CsSrAsBr₆ (P312, trigonal) by HSE06 → theoretical least direct gap 4.04 eV, theoretical band gap with spin-orbit coupling 3.84 eV, theoretical least direct gap with spin-orbit coupling 3.90 eV
C₄H₁₂F₆N₂Si (C2/c, monoclinic) by HSE06 → theoretical least direct gap 9.26 eV, theoretical band gap with spin-orbit coupling 9.25 eV
CaPuF₆ (Fm3̄m, cubic) by HSE06 → theoretical least direct gap 4.07 eV
RbIn2TiI6 (P1) by HSE06 → theoretical least direct gap 1.72 eV, theoretical band gap with spin-orbit coupling 1.59 eV
Rb₂TlMgF₅ (Immm, orthorhombic) by HSE06 → theoretical least direct gap 6.12 eV, theoretical band gap with spin-orbit coupling 5.47 eV, theoretical least direct gap with spin-orbit coupling 5.87 eV
Sr₃Ac₂UP₆ (C2/m, monoclinic) by HSE06 → theoretical least direct gap 1.35 eV, theoretical band gap with spin-orbit coupling 1.15 eV, theoretical least direct gap with spin-orbit coupling 1.21 eV
Tl₃PmSb₂S₆ (C2/m, monoclinic) by HSE06 (remark: 4f levels left out) → theoretical least direct gap 1.42 eV, theoretical band gap with spin-orbit coupling 1.20 eV, theoretical least direct gap with spin-orbit coupling 1.30 eV
C18H20N4O4 (P1) by HSE06 → theoretical least direct gap 3.10 eV, theoretical band gap with spin-orbit coupling 2.94 eV
AgPbSeF (P4/nmm, tetragonal) by HSE06 → theoretical least direct gap 2.38 eV, theoretical band gap with spin-orbit coupling 1.79 eV, theoretical least direct gap with spin-orbit coupling 2.16 eV
CsCaMnCl₆ (C2, monoclinic) by HSE06 → theoretical least direct gap 2.00 eV
Rb₂Pu₂O₅ (P4/mmm, tetragonal) by HSE06 → theoretical least direct gap 2.62 eV
K4ICl3 (Cmmm) by HSE06 → theoretical least direct gap 5.23 eV, theoretical band gap with spin-orbit coupling 5.03 eV, theoretical least direct gap with spin-orbit coupling 5.03 eV